Simulation summary

Formula & Space group & Case & Functional & Workfunction [eV] \\
\hline
CoAl & R-3m & (11-20) surface, 6.8 Å film & GGA-PBE & 4.12 \\